First-principles data

- a free-standing (001) film of 6 cation layers cut from polar orthorhombic (Pca21) ZrO2, polar axis c, 1×2 cell, with 2 × (OH⁻ added on the positive face and H⁺ added on the negative face), doped with 2 La for Zr and 1 O vacancy per 53 Å² cell, dopants in the outermost cation layer at the polarization's negative face: r2SCAN+rVV10 (remark: not checked against measurements) energy of solution of lanthanum from hexagonal La2O3, forming monoclinic ZrO2 -0.724 eV per La
- unsupported (111) nanosheet comprising 6 cationic layers of orthorhombic Pca21-Hf0.5Zr0.5O2, polar axis c, Hf and Zr in alternate planes, with 1 × (OH⁻ added on the positive face and H⁺ added on the negative face), doped with 2 La for Hf and 1 O vacancy per 45 Å² cell, dopants in the middle layers: r2SCAN on r2SCAN+rVV10 geometries (remark: not checked against measurements; the doped film is only metastable) energy of solution of lanthanum from hexagonal La2O3, forming monoclinic HfO2 0.328 eV per La